Computed values

Mo(CH2CHCH2)Cp(CO)2 adsorbed on Mo(110) precovered with 4.6 O per nm², 1.75 nm² cell / rev-vdW-DF2 / d_min(Mo_ads-Mo_surf) 2.65 angstrom / d_min(C–Mo), adsorbate C to surface Mo 2.10 angstrom / d_min(O–Mo), adsorbate O to surface Mo 2.14 angstrom / maximum Mo-C bond length within the adsorbate 2.47 angstrom / longest C-C bond length in the adsorbate 1.52 angstrom / maximum C-O bond length within the adsorbate 1.37 angstrom